Simulation summary

r²SCAN+U+rVV10 gives copper monoxide in P-1 a net magnetic moment μ of 0.06 Bohr magnetons per atom.
r²SCAN predicts that Ru3Be in R-3m has a net magnetic moment μ of 0.00 Bohr magnetons per atom.
r²SCAN+rVV10 gives Mn3In2Cl8 in C2/m a net magnetic moment μ of 0.00 Bohr magnetons per atom.
r²SCAN gives B10O9N4 in Amm2 a net magnetic moment μ of 0.00 Bohr magnetons per atom.
r²SCAN predicts that Cu6Zn7Al4Se8S8 in P1 has a net magnetic moment μ of 0.00 Bohr magnetons per atom.
r²SCAN predicts that WTeO6 in R-3 has a net magnetic moment μ of 0.00 Bohr magnetons per atom.
r²SCAN predicts that CsPd9Te4 in I4/mcm has a net magnetic moment μ of 0.00 Bohr magnetons per atom.
r²SCAN gives Ti14Nb5O4N17 in P-1 a net magnetic moment μ of 0.00 Bohr magnetons per atom.
r²SCAN predicts that iridium diboride in Pmmn has a net magnetic moment μ of 0.00 Bohr magnetons per atom.
r²SCAN+rVV10 predicts that RaHfTe3 in Pnma has a net magnetic moment μ of 0.00 Bohr magnetons per atom.
r²SCAN gives ZrTc4Ge2 in R-3m (remark: the magnetic order is undecided) a net magnetic moment μ of 0.20 Bohr magnetons per atom.
r²SCAN predicts that CoIr3Be4 in Im-3m has a net magnetic moment μ of 0.00 Bohr magnetons per atom.
HSE gives LiCuGa2O4 in P2_1 a net magnetic moment μ of 0.00 Bohr magnetons per atom.
r²SCAN predicts that LiPa2TaO8 in P2 has a net magnetic moment μ of 0.00 Bohr magnetons per atom.
r²SCAN gives Tl3Hf2Zr4N4 in P-6m2 a net magnetic moment μ of 0.00 Bohr magnetons per atom.
r²SCAN predicts that SrCa2N2 in C2/m has a net magnetic moment μ of 0.00 Bohr magnetons per atom.
r²SCAN gives Tc3Co in P63/mmc (remark: the magnetic order is undecided) a net magnetic moment μ of 0.15 Bohr magnetons per atom.
HSE predicts that CaAl2ON2 in Cmc21 has a net magnetic moment μ of 0.00 Bohr magnetons per atom.
r²SCAN gives AlTiO3 in P-1 a net magnetic moment μ of 0.00 Bohr magnetons per atom.
r²SCAN predicts that KNbN2 in Pbca has a net magnetic moment μ of 0.00 Bohr magnetons per atom.
r²SCAN+rVV10 gives Sc6Ge7Br14Cl18 in P1 a net magnetic moment μ of 0.00 Bohr magnetons per atom.
r²SCAN gives Ta2AuB in Cmcm a net magnetic moment μ of 0.00 Bohr magnetons per atom.
r²SCAN+rVV10 gives In2Nb3HS6 in P-3c1 a net magnetic moment μ of 0.00 Bohr magnetons per atom.
r²SCAN+rVV10 gives ordered Hg0.5Zn0.5Te in P-4m2 a net magnetic moment μ of 0.00 Bohr magnetons per atom.